Computed values

With rev-vdW-DF2//r2SCAN+rVV10, we obtain for the reaction PCl3(g) → PCl2* + Cl* (dissociative adsorption; PCl2 goes to the Ge adatom and Cl to the Ge rest atom) at an adatom and the nearest rest atom (bare Ge and bare Ge) on clean Ge(111)-2x2, adatom model (1.66 nm² cell) (remark: not checked against measurements) a reactant adsorption energy (negative if bound) of -0.57 eV and a reaction energy with the separated reactants as the zero of energy, to the product of -1.32 eV.
Calculations on the etch step Cl(g) → Cl (on its neighbour Si), with the surface's Si-Si parted (the first reaction of Cl• near the C-Si back bond of (*Si)2CCl2; once the site has reacted with 1 Cl2; C in place of the reacting Si atom) on (2×1) Si(100) with Cl on every dimer atom, one each (1.18 nm² cell) with rev-vdW-DF2//r2SCAN+rVV10 (remark: not checked against measurements; includes the strain of a crowded layer; without the halogen atom's spin-orbit coupling) yield a reactant adsorption energy before reaction (negative means binding) of -0.47 eV.
Calculations on the reaction Si-O-H* + GaMe3 → Si-O-GaMe2* + CH4 (next cycle's ligand exchange; following O-H* + SiCl4 → O-SiCl3* + HCl and then O-SiCl3* + H2O → O-SiCl2(OH)* + HCl and then O-SiCl2(OH)* + H2O → O-SiCl(OH)2* + HCl and then O-SiCl(OH)2* + H2O → O-Si(OH)3* + HCl; the grafted Si is bonded to one O of the surface) on hydroxylated α-cristobalite SiO$_2$(101) (single silanols, 4.9 OH/nm²) (1.63 nm² cell) with HSE06-D3(BJ)//r2SCAN+rVV10 with a CCSD(T) cluster correction (remark: not checked against measurements) yield an E$_{ads}$ before reaction (negative = bound) of -0.88 eV, an overall reaction energy ΔE (isolated reactants → isolated products) of -1.50 eV, an energy of the adsorbed products relative to the separated reactants, prior to desorption of -1.63 eV and an energy required to desorb the gaseous product of 0.13 eV.
Calculations on the reaction N-Zr(NH2)(NMe2)2* + NH3 → N-Zr(NH2)2(NMe2)* + HNMe2 (co-reactant's ligand exchange; following N-H* + Zr(NMe2)4 → N-Zr(NMe2)3* + HNMe2 and then N-Zr(NMe2)3* + NH3 → N-Zr(NH2)(NMe2)2* + HNMe2; the grafted Zr is bonded to one NH and one NH2 of the surface) on β-phase Si$_3$N$_4$(0001) at coverages of 6.0 NH$_2$ nm⁻² and 6.0 NH nm⁻² (1.50 nm² cell) with HSE06-D3(BJ)//r2SCAN+rVV10 (remark: not checked against measurements; includes a rearrangement of the surface) yield an E$_{ads}$ before reaction (negative = bound) of -0.59 eV.
With r2SCAN+rVV10, we obtain for the reaction O-H* + ZnEt2 → O-ZnEt* + C2H6 (first ligand exchange) on hydroxylated MgO(111), with 13.1 bridging OH per nm² (0.91 nm² cell) (remark: not checked against measurements) an E$_{ads}$ before reaction (negative = bound) of -0.75 eV, an overall reaction energy ΔE (isolated reactants → isolated products) of -1.41 eV, an energy of the adsorbed products relative to the separated reactants, prior to desorption of -1.71 eV and an energy required to desorb the gaseous product of 0.29 eV.
With HSE06-D3(BJ)//r2SCAN+rVV10, we obtain for the etch step F2(g) → F (on a further Ge) + F (on the site's neighbour Si and a further Ge), with the surface's Si-Ge parted (the first reaction of F2 near the Si-Si back bond of (*Si)2SiF2; once the site has reacted with 1 F2) on (100) surface of Si$_{0.5}$Ge$_{0.5}$ in the 2×1 reconstruction with one F at each end of every dimer (near the site: one Si that starts bonded to Si at 2.33, Ge at 2.39, Ge at 2.39 and Ge at 2.40 Å, 1.22 nm² cell) (remark: not checked against measurements; one random arrangement of the alloy) an E$_{ads}$ of the reactant (negative if bound) of 0.00 eV and a product energy minus the sum of the isolated reactant energies of -4.58 eV.
With RPBE//r2SCAN+rVV10, we obtain for the ligand transfer O* + BBr3 → O-BBr2* + Br*, which hands Br to a top Zr atom (originally bonded to 6 O) on clean monoclinic ZrO$_2$($\bar{1}$11) surface (1.33 nm² cell) (remark: not checked against measurements) a reactant adsorption energy before reaction (negative means binding) of -1.46 eV.
With rev-vdW-DF2//r2SCAN+rVV10, we obtain for the ligand transfer Cl* + Hhfac → hfac* + HCl, which hands hfac to a top Ga atom (originally bonded to 3 N and 2 Cl) on GaN(0001), with three Cl for every four top Ga atoms (1.05 nm² cell) (remark: not checked against measurements; the polar slab has an unscreened field) a reactant adsorption energy before reaction (negative means binding) of -0.40 eV and an overall reaction energy for the lowest-energy surface structure found, separated reactants to separated products of 0.64 eV.
Calculations on the reaction NH3(g) + CH3* → NH2* + CH4(g) (exchange with a surface group; the molecule's H atom bonds to the surface group's C atom, and the rest of the molecule stays on the surface) at a surface In atom on otherwise clean InN(11-20) (a neighbouring N bears H, 1.40 nm² cell) with rev-vdW-DF2//r2SCAN+rVV10 (remark: not checked against measurements) yield a reactant adsorption energy (negative if bound) of -1.40 eV, a reaction energy ΔE, separated reactants → separated products of -0.17 eV, a ΔE$_{rxn}$ from the separated reactants to the adsorbed products, prior to desorption of -0.30 eV and a ΔE$_{des}$ of the gaseous product of 0.13 eV.
With ωB97M-V//r2SCAN+rVV10, we obtain for the reaction H2O(g) → OH* + H* (dissociative adsorption; OH goes to the Ga atom and H to the As atom) at two top atoms that face each other across a trough (bare Ga and bare As) on clean (110)-oriented GaAs surface (1.35 nm² cell) (remark: not checked against measurements) a reactant adsorption energy (negative if bound) of -0.93 eV and a reaction energy with the separated reactants as the zero of energy, to the product of -0.17 eV.